Calculated properties

C$_{i}$ in monoclinic zirconium(IV) oxide (No. 14) (spin magnetic moments of 1 and 0 μB in charge states +3 and +2, respectively, metastable in charge state +2) was studied in HISS (remark: one charge is never the lowest (negative U); the host also self-traps holes; such values missed their lab check), where its classical (Franck-Condon) emission energy for radiative hole capture at charge +2 equals 1.21 eV and its vertical absorption energy for exciting a valence band electron to the defect at charge +3 equals 5.09 eV.
Within DD-r2SCAN, Ti$_{Hf}$ in hafnium zirconate (HfZrO$_4$) (No. 7) (spin-polarized, total moment 1 μB at charge state +1 and 0 μB at charge state 0) (remark: the same atoms are lower as another defect; such values missed their lab check) is found to have a vertical transition energy for radiative electron capture, initial charge state +1 of 4.01 eV.
Within HISS, Co$_{Al}$ in aluminium nitride (AlN) (spin-polarized, total moment 4 μB at charge state 0 and 3 μB at charge state -1) (remark: such values missed their lab check) is found to have a vertical transition energy for radiative electron capture, initial charge state 0 of 3.64 eV, a vertical photoionisation energy for electron release from charge state -1 of 5.10 eV, a classical (Franck-Condon) emission energy for radiative hole capture at charge -1 of 1.52 eV and a vertical absorption energy for exciting a valence band electron to the defect at charge 0 of 2.98 eV.
Within r²SCAN, the (v$_{Ga}$ + Zr$_{Ga}$) complex in beta-gallium sesquioxide (on two Ga sites with 4 and 6 O neighbours (mean bond lengths 1.84 and 2.00 Å, respectively), total moment 1 μB at q = -1 and 0 μB at q = -2, metastable geometry at q = -1 and -2) (remark: one charge is never the lowest (negative U); the host also self-traps holes; such energies were too low in their lab check) is found to have a classical (Franck-Condon) emission energy for radiative hole capture at charge -2 of 0.42 eV and a vertical absorption energy for exciting a valence band electron to the defect at charge -1 of 2.40 eV.
Within DD-r2SCAN, the (S$_{Si}$ + Pt$_{Si}$) complex in elemental silicon (Si) (spin-polarized, total moment 0 μB at charge state +2 and 1 μB at charge state +1) (remark: such values missed their lab check) is found to have a vertical transition energy for radiative electron capture, initial charge state +2 of 0.77 eV, a vertical photoionisation energy for electron release from charge state +1 of 1.00 eV, a classical (Franck-Condon) emission energy for radiative hole capture at charge +1 of 0.14 eV and a vertical absorption energy for exciting a valence band electron to the defect at charge +2 of 0.38 eV.
Within DD-r2SCAN, Tc on Al's site in α-Al2O3 (R-3c) (net spin 1 μB at charge +3 and 2 μB at charge +2) (remark: such values missed their lab check) is found to have a vertical transition energy for radiative electron capture, initial charge state +3 of 8.05 eV and a vertical absorption energy for exciting a valence band electron to the defect at charge +3 of 2.09 eV.
Within DD-r2SCAN, Bi$_{Ti}$ in anatase titanium(IV) oxide (No. 141) (spin-polarized, total moment 0 μB at charge state +1 and 1 μB at charge state 0) (remark: one charge is never the lowest (negative U); the host also self-traps holes; such values missed their lab check) is found to have a classical (Franck-Condon) emission energy for radiative hole capture at charge 0 of 2.05 eV.
The (v$_{O}$ + Mg$_{Hf}$) complex in monoclinic hafnium(IV) oxide (O site, CN = 3 (Hf), d$_{avg}$ = 2.08 Å, M = 1 μB (q = +1), 0 μB (q = 0)) was studied in r²SCAN (remark: one charge is never the lowest (negative U); such energies were too low in their lab check), where its vertical transition energy for radiative electron capture, initial charge state +1 equals 3.27 eV.
Within HISS, the (O$_{C}$ + Be$_{C}$) complex in carbon (C) (No. 227) (spin-polarized, total moment 0 μB at charge state 0 and 1 μB at charge state -1) (remark: such values missed their lab check) is found to have a vertical transition energy for radiative electron capture, initial charge state 0 of 1.72 eV, a vertical photoionisation energy for electron release from charge state -1 of 4.33 eV, a classical (Franck-Condon) emission energy for radiative hole capture at charge -1 of 1.69 eV and a vertical absorption energy for exciting a valence band electron to the defect at charge 0 of 4.30 eV.
Within DD-r2SCAN, Al$_{C}$ in 4H-carborundum (at a cubic (k) C lattice site, total spin moment 1 μB in the +4 charge state and 2 μB in the +3 charge state) (remark: it has rearranged away from the named sites; the spin is unsure; such values missed their lab check) is found to have a vertical transition energy for radiative electron capture, initial charge state +4 of 1.98 eV and a vertical absorption energy for exciting a valence band electron to the defect at charge +4 of 1.52 eV.
Within DD-r2SCAN, Ga on Mg's site in MgO (Fm-3m) (net spin 1 μB at charge 0 and 0 μB at charge -1) (remark: one charge is never the lowest (negative U); such values missed their lab check) is found to have a vertical transition energy for radiative electron capture, initial charge state 0 of 0.34 eV, a vertical photoionisation energy for electron release from charge state -1 of 3.44 eV, a classical (Franck-Condon) emission energy for radiative hole capture at charge -1 of 5.18 eV and a vertical absorption energy for exciting a valence band electron to the defect at charge 0 of 8.28 eV.
Within HISS, N on O's site next to interstitial H in InGaZnO4 (P2/m) (with its cations ordered, on the O site with 2 Ga + 2 Zn neighbours at a mean 2.03 Å, net spin 1 μB at charge +3 and 0 μB at charge +2, in a metastable form at charge +2) (remark: one charge is never the lowest (negative U); the pair isn't bound at some charges; such values missed their lab check) is found to have a vertical transition energy for radiative electron capture, initial charge state +3 of 0.82 eV, a vertical photoionisation energy for electron release from charge state +2 of 3.98 eV, a classical (Franck-Condon) emission energy for radiative hole capture at charge +2 of 0.06 eV and a vertical absorption energy for exciting a valence band electron to the defect at charge +3 of 3.22 eV.
Si on Zn's site next to interstitial H in wurtzite ZnO (P63mc) (net spin 1 μB at charge +2 and 0 μB at charge +1) was studied in DD-r2SCAN (remark: one charge is never the lowest (negative U); the pair isn't bound at some charges; such values missed their lab check), where its vertical transition energy for radiative electron capture, initial charge state +2 equals 0.40 eV, its vertical photoionisation energy for electron release from charge state +1 equals 3.28 eV, its classical (Franck-Condon) emission energy for radiative hole capture at charge +1 equals 0.07 eV and its vertical absorption energy for exciting a valence band electron to the defect at charge +2 equals 2.95 eV.
Within DD-r2SCAN, v$_{Y}$ in cubic yttrium sesquioxide (No. 206) (Y site, CN = 6 (O), d$_{avg}$ = 2.28 Å, M = 1 μB (q = -2), 0 μB (q = -3)) (remark: one charge is never the lowest (negative U); the host also self-traps holes; such values missed their lab check) is found to have a classical (Franck-Condon) emission energy for radiative hole capture at charge -3 of 1.07 eV and a vertical absorption energy for exciting a valence band electron to the defect at charge -2 of 3.82 eV.
The (P$_{Si}$ + Ge$_{Si}$) complex in β-trisilicon tetranitride (spin magnetic moments of 1 and 0 μB in charge states 0 and -1, respectively, metastable in charge state -1) was studied in DD-r2SCAN (remark: one charge is never the lowest (negative U); such values missed their lab check), where its vertical transition energy for radiative electron capture, initial charge state 0 equals 0.56 eV, its vertical photoionisation energy for electron release from charge state -1 equals 3.69 eV, its classical (Franck-Condon) emission energy for radiative hole capture at charge -1 equals 3.26 eV and its vertical absorption energy for exciting a valence band electron to the defect at charge 0 equals 6.39 eV.